{"formula": "a-HfSiO₄ covered by crystalline MoTaC₂, with 4.5 interfacial O atoms per nm²", "xc": "r²SCAN", "remark": "a learned potential made the glass", "work function of the parted electrode [eV]": 5.210}
{"formula": "crystalline Mo3Ta on amorphous ZrO2 with 4.5 O/nm² between them", "xc": "r²SCAN", "remark": "a learned potential made the glass", "work function of the parted electrode [eV]": 5.220, "unrelaxed work of separation [J/m²]": 3.579}
{"formula": "a-Al₂O₃ covered by crystalline NbTiN₂", "xc": "r²SCAN", "remark": "a learned potential made the glass", "work function of the parted electrode [eV]": 2.914, "unrelaxed work of separation [J/m²]": 1.318}
{"formula": "a-Al₂O₃ covered by crystalline Al₃Tc", "xc": "r²SCAN", "remark": "a learned potential made the glass", "work function of the parted electrode [eV]": 4.287, "unrelaxed work of separation [J/m²]": 2.240}
{"formula": "a-ZrO₂ covered by crystalline Zr₃NbC₄, with 2 interfacial O atoms per nm²", "xc": "r²SCAN", "remark": "a learned potential made the glass", "work function of the parted electrode [eV]": 4.568, "unrelaxed work of separation [J/m²]": 4.011}
{"formula": "Zr3Ga on amorphous Al2O3", "xc": "r²SCAN", "remark": "a learned potential made the glass", "work function of the parted electrode [eV]": 3.470, "unrelaxed work of separation [J/m²]": 2.678}
{"formula": "a-HfO₂ covered by Co", "xc": "r²SCAN", "remark": "a learned potential made the glass", "work function of the parted electrode [eV]": 4.314, "unrelaxed work of separation [J/m²]": 2.122}
{"formula": "crystalline Nb3Be on amorphous ZrO2 with 7 O/nm² between them", "xc": "r²SCAN", "remark": "a learned potential made the glass", "work function of the parted electrode [eV]": 4.316, "unrelaxed work of separation [J/m²]": 3.418}
{"formula": "crystalline RuTa on amorphous ZrO2 with 4.5 O/nm² between them", "xc": "r²SCAN", "remark": "a learned potential made the glass", "work function of the parted electrode [eV]": 4.970, "unrelaxed work of separation [J/m²]": 3.561}
{"formula": "a-HfO₂ covered by crystalline V₃NbC₄, with 7 interfacial O atoms per nm²", "xc": "r²SCAN", "remark": "a learned potential made the glass", "work function of the parted electrode [eV]": 5.616}
{"formula": "a-Al₂O₃ covered by Ga₃Ag", "xc": "r²SCAN", "remark": "a learned potential made the glass", "work function of the parted electrode [eV]": 4.207, "unrelaxed work of separation [J/m²]": 0.802}
{"formula": "a-ZrO₂ covered by crystalline Mo₃WN₄, with 4.5 interfacial O atoms per nm²", "xc": "r²SCAN", "remark": "a learned potential made the glass", "work function of the parted electrode [eV]": 5.864}
{"formula": "a-HfO₂ covered by AgTa", "xc": "r²SCAN", "remark": "a learned potential made the glass", "work function of the parted electrode [eV]": 3.928, "unrelaxed work of separation [J/m²]": 0.927}
{"formula": "Co3Ni on amorphous ZrO2", "xc": "r²SCAN", "remark": "a learned potential made the glass", "work function of the parted electrode [eV]": 4.361, "unrelaxed work of separation [J/m²]": 1.993}
{"formula": "a-HfO₂ covered by crystalline Mo₃AlC₄, with 7 interfacial O atoms per nm²", "xc": "r²SCAN", "remark": "a learned potential made the glass", "work function of the parted electrode [eV]": 5.439}
{"formula": "a-Al₂O₃ covered by crystalline TaTiN₂", "xc": "r²SCAN", "remark": "a learned potential made the glass", "work function of the parted electrode [eV]": 4.995, "unrelaxed work of separation [J/m²]": 0.833}